Calculations on fcc Ir with DFT (PBEsol) yield a density of states within about 0.4 eV of the Fermi energy of 0.994 states/eV per atom.

Calculations on Si substituting for Ag in hcp Ag (space group P63/mmc) (1 in 36) with SCC-DFTB (tight binding) yield a density of states within about 0.4 eV of the Fermi energy of 0.348 states/eV per atom.

Calculations on a neutral missing Si atom (v_Si) in cubic Li15Si4 (space group I-43d) (38 atoms/cell) with rSCAN (remark: doubtful) yield a density of states within about 0.4 eV of the Fermi energy of 0.146 states/eV per atom.

Calculations on beta-Zn2BaAs2 with DFT (PBEsol) yield a density of states within about 0.4 eV of the Fermi energy of 0.078 states/eV per atom.

Calculations on hexagonal Hf3As2S3 (space group P-62m) with DFT (PBE) yield a density of states within about 0.4 eV of the Fermi energy of 0.172 states/eV per atom.

With DFT (PBE), we obtain for orthorhombic ZnPt3S6 (space group Cmmm) a density of states within about 0.4 eV of the Fermi energy of 0.142 states/eV per atom.

With DFT (PBE), we obtain for trigonal RuMo7N8 (space group P-3m1) a density of states within about 0.4 eV of the Fermi energy of 0.488 states/eV per atom.

With DFT (PBE), we obtain for HfTi (space group C2/m) a density of states within about 0.4 eV of the Fermi energy of 1.199 states/eV per atom, a Drude ħω_p (rms average over x, y and z) of 3.719 eV, a directionally averaged resistivity–mean free path product of 12.60 10⁻¹⁶ Ω m² and a ΔH_mix from the P63/mmc end members Hf and Ti of 36.69 meV/atom.

Calculations on Hf substituting for Ti (site 1 of 3) in NbTi3Si4 (space group Pmmm) (under +1% of biaxial strain in the (001) plane (on the ordered crystal's own axes), 16.7% Hf) with r2SCAN+rVV10 yield a density of states within about 0.4 eV of the Fermi energy of 0.527 states/eV per atom.

With DFT (PBEsol), we obtain for a neutral missing La atom (v_La) in L12 InLa3 (32 atoms/cell) a density of states within about 0.4 eV of the Fermi energy of 1.248 states/eV per atom.

With DFT (PBE), we obtain for HfTi3Si8 (space group C222) a density of states within about 0.4 eV of the Fermi energy of 0.338 states/eV per atom.

With DFT (PBE), we obtain for a neutral interstitial C atom (C_i) in 3R-CaSi2 (48-atom supercell at -1.2% (0001) epitaxial strain) a density of states within about 0.4 eV of the Fermi energy of 0.199 states/eV per atom.

With DFT (PBEsol), we obtain for a W dopant on a Hf site (W_Hf) in rhombohedral ordered Hf0.25Ti0.75N (space group R-3m) (1 of 4 replaced) a density of states within about 0.4 eV of the Fermi energy of 0.383 states/eV per atom.

With DFT (r2SCAN), we obtain for C substituting for N (next to 2 Mo and 4 Nb) in NbMoN2 (space group Pmm2) (12.5% C) a density of states within about 0.4 eV of the Fermi energy of 0.317 states/eV per atom.

Calculations on a Ru dopant on a Fe site (Ru_Fe) (next to 4 Fe and 8 Ni) in tetragonal Ni2CoFe3 (space group P4/mmm) (16.7% Ru doping, +1% biaxial strain in the (001) plane) with DFT (r2SCAN) yield a density of states within about 0.4 eV of the Fermi energy of 0.792 states/eV per atom, a spin polarisation near the Fermi level of -57.04 %, a total spin magnetic moment of the cell of 22.28 μB and a largest local spin magnetic moment μ_spin of 3.050 μB.

Calculations on monoclinic ordered TiSi0.5Ge0.5 (space group C2/m) with PW91 yield a density of states within about 0.4 eV of the Fermi energy of 0.651 states/eV per atom.

Calculations on monoclinic Co6IrPd3 (space group Pm) with RPBE yield a density of states within about 0.4 eV of the Fermi energy of 1.066 states/eV per atom, a spin polarisation near the Fermi level of -57.15 % and a largest local spin magnetic moment μ_spin of 1.919 μB.

Calculations on a P dopant on a Se site (P_Se) (site 3 of 5) in monoclinic ordered HfSe1.25Te0.75 (space group Cm) (20% P doping) with optB88-vdW yield a density of states within about 0.4 eV of the Fermi energy of 0.285 states/eV per atom.

Calculations on orthorhombic Ga6IrCo (space group Pmn21) with SCAN yield a density of states within about 0.4 eV of the Fermi energy of 0.301 states/eV per atom and an IrGa3–CoGa3 mixing energy (P42/mnm endmembers as reference) of -8.175 meV/atom.

Calculations on trigonal V3As2Se3 (space group P31m) with DFT (PBEsol) yield a density of states within about 0.4 eV of the Fermi energy of 0.782 states/eV per atom, a spin polarisation near the Fermi level of 36.30 % and a largest local spin magnetic moment μ_spin of 0.951 μB.

With DFT (LDA), we obtain for a neutral missing N atom (v_N) in hexagonal Cu2ScN2I (space group P-6m2) (24 atoms/cell) a density of states within about 0.4 eV of the Fermi energy of 0.471 states/eV per atom.

With DFT (r2SCAN), we obtain for a neutral vanadium-on-Ta antisite defect in trigonal VNbTaN3 (space group P3) (36 atoms/cell) a density of states within about 0.4 eV of the Fermi energy of 0.211 states/eV per atom.

With DFT (PBE), we obtain for orthorhombic HfMgB4 (space group Pmmm) a density of states within about 0.4 eV of the Fermi energy of 0.208 states/eV per atom.

Calculations on In6N5P (space group P3m1) with rSCAN yield a density of states within about 0.4 eV of the Fermi energy of 0.057 states/eV per atom.

Calculations on a Re dopant on a Mo site (Re_Mo) in hexagonal MoNbS4 (space group P-6m2) (1-in-4 doping, with +3% equibiaxial strain parallel to (0001)) with revPBE yield a density of states within about 0.4 eV of the Fermi energy of 0.456 states/eV per atom.

Calculations on cubic Hf4C3N (space group Pm-3m) with SCAN yield a density of states within about 0.4 eV of the Fermi energy of 0.180 states/eV per atom.

With DFT (LDA), we obtain for trigonal NbTaCN (space group P3m1) a density of states within about 0.4 eV of the Fermi energy of 0.504 states/eV per atom.

With GFN1-xTB (tight binding), we obtain for a neutral missing Ge atom (v_Ge) (site 7 of 9) in rhombohedral ordered Sn0.1Ge0.9 (space group R3m) (30 atoms/cell) a density of states within about 0.4 eV of the Fermi energy of 0.304 states/eV per atom.

With DFT (PBE), we obtain for cubic Si4Ge3C (space group P-43m) a density of states within about 0.4 eV of the Fermi energy of 0.096 states/eV per atom, a shear modulus (VRH average) of 65.11 GPa, a Young's modulus (Voigt–Reuss–Hill average) of 157.9 GPa, a SiGe–SiC mixing energy (F-43m endmembers as reference) of 268.2 meV/atom, a Hill-averaged Poisson ratio of 0.213 and a HV (empirical estimate) of 9.831 GPa.

Calculations on anti-Th3P4-type La4Sb3 with DFT (PBEsol) yield a density of states within about 0.4 eV of the Fermi energy of 0.909 states/eV per atom.

With WC, we obtain for MnP-type PdGe (space group Pnma) a density of states within about 0.4 eV of the Fermi energy of 0.281 states/eV per atom.

With WC, we obtain for an In dopant on a Li site (In_Li) in tetragonal ZnFe2LiAs2 (space group P4mm) (1 of 4 replaced) a density of states within about 0.4 eV of the Fermi energy of 0.643 states/eV per atom.